compound & case & functional & remark & optical (vertical) defect level for charge 0 → -1, referenced to the valence band edge of Al$_{0.25}$Ga$_{0.75}$N [eV] & structural relaxation energy after vertical charging, q = 0 to q = -1 [eV] & optical (vertical) defect level for charge -1 → 0, referenced to the valence band edge of Al$_{0.25}$Ga$_{0.75}$N [eV] & structural relaxation energy after vertical charging, q = -1 to q = 0 [eV] & configuration coordinate displacement ΔQ for the 0/-1 transition [amu^½ Å] \\
\hline
Ga vacancy near the interface of Si$_{3}$N$_{4}$ on the polar faces of Al$_{0.25}$Ga$_{0.75}$N & 0.7 Å into the Al$_{0.25}$Ga$_{0.75}$N from interface 1, the metal face, (0001), of Al$_{0.25}$Ga$_{0.75}$N against Si$_{3}$N$_{4}$, site bonded to 4 N & DFT-HSE06 & one site in one model; a metastable level; this method missed its lab check & 2.32 & 0.65 & 1.12 & 0.55 & 1.9 \\
an N vacancy near the interface of SiO2 on the polar faces of Al0.25Ga0.75N & 3.9 Å into the Al0.25Ga0.75N from interface 1, the metal face, (0001), of Al0.25Ga0.75N against SiO2, at a site bonded to 2 Al + 2 Ga & DFT-HSE06 & one site in one model; includes a wider rearrangement of the stack; this method missed its lab check; includes rebonding & 4.19 & 0.77 & 2.49 & 0.93 & 30.9 \\